DFT results

[PBEsol] tetragonal V₅MnFe₄ (No. 123): lattice constant a = 2.839 Å, lattice constant c = 14.17 Å, density = 7.752 g/cm³, mean distance to the nearest neighbour = 2.453 Å